Computed values

We ran r²SCAN on an O atom (bonded to 1 In, 1 Ga and 2 Zn at 1.89 to 2.29 Å) in low-density a-InGaZnO4 (ρ = 4.75 g/cm³) (undefected host, quenched structure no. 7) (remark: such values missed their lab check; a learned potential made the glass; the sign means little, as η is near 1) and found that its quadrupole coupling C_Q of ¹⁷O is 1.69 MHz and its field-gradient asymmetry η is 0.97.